Simulation summary

formula  space group  case  functional  remark  result
gaseous Rh(C5Me5)  -  name: (pentamethylcyclopentadienyl)rhodium  ωB97X-D3(BJ)  -  Hirshfeld charge on the Rh atom 0.20 e; Hirshfeld charge on the pentamethylcyclopentadienyl ligand -0.20 e; Hirshfeld spin population on the Rh atom 1.53; Hirshfeld spin population on the pentamethylcyclopentadienyl ligand 0.47
reaction TiN* → Ti* + N* on N/Ti-terminated TiN(100)  -  -  rev-vdW-DF2  this method puts whole depositions too far uphill  reaction energy (each species adsorbed separately) 2.90 eV
freestanding ZrO2 membrane with (111) faces and 8 cation layers, derived from the polar oIII polymorph (Pca2_1)  -  uncapped clean surfaces, c-axis polar  r2SCAN+rVV10  not checked against measurements  mean bond length of O bound to 2 cations (at the polarization's positive face) 2.01 Å; mean Bader charge of O bound to 2 cations (at the polarization's positive face) -1.27 e; mean bond length of O bound to 3 cations (at the polarization's positive face) 2.18 Å; mean Bader charge of O bound to 3 cations (at the polarization's positive face) -1.34 e; mean bond length of O bound to 4 cations (at the polarization's positive face) 2.23 Å; mean Bader charge of O bound to 4 cations (at the polarization's positive face) -1.37 e
gas-phase formation of WO(CH3O)Cl3 and HCl from WOCl4 and CH3OH by protonolysis  -  -  transition-state theory with Eckart tunneling on PBE0-D3(BJ)//ωB97X-D3(BJ)  the same calculation in ωB97M-V missed its lab check on rates  log10 of the rate constant in cm³ molecule⁻¹ s⁻¹ (100 °C, high-pressure limit) -13.8; log10 of the rate constant in cm³ molecule⁻¹ s⁻¹ (200 °C, high-pressure limit) -13.8; log10 of the rate constant in cm³ molecule⁻¹ s⁻¹ (300 °C, high-pressure limit) -13.8; log10 of the rate constant in cm³ molecule⁻¹ s⁻¹ (400 °C, high-pressure limit) -13.8
a-SiO2 with a surface OH coverage of 4.1 per nm²  -  reaction O-H* + Ru(acac)2(CO)2 → O-Ru(acac)(CO)2* + Hacac (Ru(acac)2(CO)2 = bis(acetylacetonato)dicarbonylruthenium) at a full inhibitor layer of (dimethylamino)trimethylsilane (bound by SiMe3(NMe2) + H* → SiC3H9* + C2H7N; 2.8 per nm²), less one molecule per cell,, simulation cell cross-section 1.45 nm²  ωB97M-V//r2SCAN+rVV10  not checked against measurements; one patch of a glass that a learned potential made; the slab has a lower form  reaction energy (from the separated reactants to the adsorbed products) -0.30 eV; reaction energy (from the separated reactants to the separated products) 0.77 eV
Pd solute at the Σ5(210)[001] STGB in fcc Cu  -  1 solute atom per 0.86 nm²  RPBE  only its sign in r2SCAN was checked against measurements  Rice-Wang change in the work of separation per solute atom (negative if embrittling) (solute at its most stable site on either fracture surface) 0.20 eV
Si2N2O  -  recoiling O atom, sinoite structure, axes c < b < a, bonded to 2 Si, 200-atom cell at 0 K, kicked along [0.34 -0.12 -1], 70° from pointing at a bonded neighbour, on a line that passes 0.9 Å from the N atom 3.4 Å ahead  r2SCAN molecular dynamics  not checked against measurements  energy stored in the relaxed damage (after a recoil of 10.9 eV) 7.25 eV; energy stored in the relaxed damage (after a recoil of 11.9 eV) 7.32 eV
a-InGaZnO4 with a surface OH coverage of 6.9 per nm²  -  reaction O-H* + Hf(NMe2)4 → O-Hf(NMe2)3* + HNMe2 (Hf(NMe2)4 = tetrakis(dimethylamido)hafnium) at a full inhibitor layer of (dimethylamino)trimethylsilane (bound by SiMe3(NMe2) + H* → SiC3H9* + C2H7N; 3.4 per nm²), less one molecule per cell,, simulation cell cross-section 1.16 nm²  r2SCAN+rVV10  not checked against measurements; one patch of a glass that a learned potential made; the slab has a lower form  transition-state energy (relative to the separated reactants) 0.18 eV; activation barrier (from the adsorbed state) 0.98 eV; shift of the transition-state energy by the inhibitor (inhibited less uninhibited surface, each at its best site) 2.16 eV; reaction energy (from the separated reactants to the adsorbed products) -0.54 eV; reaction energy (from the separated reactants to the separated products) -0.52 eV
a-InGaZnO (In:Ga:Zn = 3:1:1)  -  O atom (bonded to 1 In and 2 Ga; 2.50 Å from the defect) at an O vacancy holding two H (charge 0; as two H on metals; the missing O was bonded to 3 In and 1 Ga; nearest metals Ga at 1.8 Å, In at 2.3 Å, In at 2.7 Å, In at 2.7 Å and In at 3.4 Å)  DFT (r2SCAN)  not checked against measurements; a learned potential made the glass; with the core hole its sign may differ  initial-state O 1s binding-energy shift (relative to its element's mean in the defect-free film) -0.34 eV; initial-state O 1s binding-energy shift (relative to the same atom without the defect) -0.56 eV
Langmuir–Hinshelwood reaction between MoNCl2* and H* giving MoNCl* and HCl* on Mo/N-terminated beta-Mo2N(001)  -  -  rev-vdW-DF2  this method missed its lab check; probably too high; no saddle, and the path may rise further  energy of the proposed path's top above the separately adsorbed reactants 2.43 eV
Mn-substituted Pbca ZrO2 (antipolar orthorhombic), Mn/(all cations) = 3.12%, compensating O vacancy site fraction = 1.56%  -  unstressed, disorder represented by a single Zr31MnO63 quasirandom cell  r2SCAN+rVV10  -  effective coordination number of Mn 5.9; mean bond length of Mn 2.186 Å; effective coordination number of Zr 6.7; mean bond length of Zr 2.146 Å; effective coordination number of O 3.4; mean bond length of O 2.145 Å
ruthenium thermal ALD on the Ru(0001) surface by alternating Ru(TMM)(CO)3 and O2 pulses  -  doses: 10 Pa for 2 s then 100 Pa for 10 s, with 5 s purges, tmm: trimethylenemethane  a mean-field microkinetic model on rev-vdW-DF2 (worse than guessing on published processes)  this model missed its lab check; the model has no sink for the precursor's carbon, so any that stays limits growth; no sign that the precursor is stable; rests on which adsorbates are assumed to crowd each other; the precursor may go on decomposing, so the real window may end far lower; the film may be impure  highest temperature of the ALD window (scanned from 50 to 400 °C) 375 °C
SiCl2CH3 adsorbate on Ru/Si-terminated RuSi(110) in the CsCl structure  -  -  RPBE//rev-vdW-DF2  the same calculation in rev-vdW-DF2 missed its lab check  formation energy (against CH4(g), SiH4(g), HCl(g) and H2(g)) -1.64 eV
Si substituting for Mo at the coincidence interface of tetragonal MoSi2(110) with TiN(001)  -  interface area per antisite atom 1.06 nm², commensurate at 6:12 surface cells, 1.7° twist, TiN strains 2.7% / -3.8%  DFT (r2SCAN)  this method missed its lab check; an idealized interface, with no sites tried inside the TiN  Rice-Wang change in the work of separation per antisite atom (negative if embrittling) (antisite atom on the MoSi2 fracture surface) -1.08 eV; change in the work of separation per area (antisite atom on the MoSi2 fracture surface) -0.16 J/m²
layer-ordered wurtzite GaN with Sc on 50% of cation sites, filling one basal plane after the next adjacent one  -  monodomain state, Ga24Sc24N48 cell at its equilibrium lattice parameters  DFT (r2SCAN)  not checked against measurements  piezoelectric constant e33 1.13 C/m²; piezoelectric constant e31 -0.35 C/m²; piezoelectric constant e15 -0.29 C/m²; piezoelectric constant e31,f of a clamped film -0.89 C/m²
mono-H-terminated Si(111), one H per top-layer Si  -  etch step F2(g) → F (on a further Si) + F (on the site's own Si), with the surface's Si-Si (the named bond) and Si-Si parted (the first reaction of F2 near the Si-Si back bond of (*Si)2SiF2; once the site has reacted with 1 HF), 1.15 nm^2 surface supercell  rev-vdW-DF2//r2SCAN+rVV10  not checked against measurements  adsorption energy before reaction (negative if bound) -0.09 eV; reaction energy (from the separated reactants to the product) -5.91 eV
NO on hydroxylated bixbyite Y2O3(111) with 3.1 bridging OH per nm²  -  intact molecule, surface coverage 0.52 nm^-2  ωB97M-V//r2SCAN+rVV10  not checked against measurements  adsorption energy (negative if bound) -0.30 eV
a-HfO2 with a surface OH coverage of 6.7 per nm²  -  reaction O-[C3H9Si]* + Hf(MeCp)2Me2 → O-Hf(MeCp)2Me* + [C3H9Si]Me (Hf(MeCp)2Me2 = dimethylbis(methylcyclopentadienyl)hafnium) at a full inhibitor layer of (dimethylamino)trimethylsilane (bound by SiMe3(NMe2) + H* → SiC3H9* + C2H7N; 2.5 per nm²), simulation cell cross-section 1.19 nm²  optB88-vdW//r2SCAN+rVV10  not checked against measurements; from a constrained structure, not a true saddle; one patch of a glass that a learned potential made  transition-state energy (relative to the separated reactants) 2.73 eV; activation barrier (from the adsorbed state) 3.75 eV
gaseous RuCl3(OH)  -  name: trichloro(hydroxo)ruthenium  ωB97M-V without VV10//ωB97X-D3(BJ)  -  dipole moment 1.49 D
Ta4N5  I4/m  Co on N's site, the lowest of the inequivalent sites, rich limits set by the pure elements or spontaneous vacancies, ignoring other compounds  optB86b-vdW on r2SCAN geometries  not checked against measurements  solution energy (Ta-rich, Co from bulk Co) 1.04 eV; solution energy (N-rich, Co from bulk Co) 3.08 eV
the reaction Co(Me-amd)2* + H* → Co(Me-amd)* + HMe-amd* on Si-terminated CoSi2(111)  -  HMe-amd: N,N'-dimethylacetamidine, Me-amd: N,N'-dimethylacetamidinate  RPBE//rev-vdW-DF2  -  activation barrier from the separately adsorbed reactants 0.77 eV
gaseous MoCl(NCMe)⁻  -  anion of: (acetonitrile)chloromolybdenum  ωB97M-V//ωB97X-D3(BJ)  spin-contaminated  ground-state spin multiplicity 5
rutile TiO2 with 1 Zr for Ti in 8 formula units  -  (001) film at +2% biaxial strain, space group P1  DFT (PBEsol)  not checked against measurements  lowest zone-center optical phonon (24-atom cell, no LO-TO splitting) 43 cm-1; highest zone-center optical phonon (24-atom cell, no LO-TO splitting) 775 cm-1
Al2Cu  I4/mcm  freestanding 0.57-nm-thick (110)-oriented thin film, atomic layers: 5, termination: Al on both faces, as-cut spacing to next Al layer: 1.35 Å, adsorbate: ordered N on top face, coverage: 4.9 atoms/nm², temperature: 300 K, transport direction: [1-1-1]  PBEsol on rescaled r2SCAN geometries  not checked against measurements  ballistic conductance per width (Fermi level shifted by -0.2 eV) 3.07 G₀/nm; ballistic conductance per width (Fermi level shifted by -0.1 eV) 4.63 G₀/nm; ballistic conductance per width (Fermi level shifted by +0.1 eV) 5.46 G₀/nm; ballistic conductance per width (Fermi level shifted by +0.2 eV) 4.57 G₀/nm